Calculated properties

Crystal & Method & Remark & Spin multiplicity of the ground state \\
\hline
gaseous IrCl2F4 & ωB97M-V//ωB97X-D3(BJ) & - & 4 \\
gaseous Pt(NH2)3Cp & ωB97M-V//ωB97X-D3(BJ) & a ground state's spin is unsure & 1 \\